Simulation summary

4H-silicon carbide, substitutional Mg impurity at the Si site adjacent to a substitutional Be impurity at the Si site (Mg$_{Si}$–Be$_{Si}$), 4H polytype, charge -1, spin 1/2, on the hexagonal site of Si and the hexagonal site of Si, about C1 symmetry, nucleus: C with 4 Si at 1.88 to 1.91 Å, 2.89 Å from the atom with the most spin
functional: HSE06 hybrid DFT
remark: may be spin-contaminated
smallest-magnitude principal value of the ¹³C hyperfine tensor: 4.05 MHz
middle principal component of the carbon-13 HFC tensor (ordered by magnitude): 4.72 MHz
largest-magnitude principal value of the ¹³C hyperfine tensor: 33.2 MHz
core-polarization correction to the ¹³C Fermi-contact hyperfine coupling: -10.4 MHz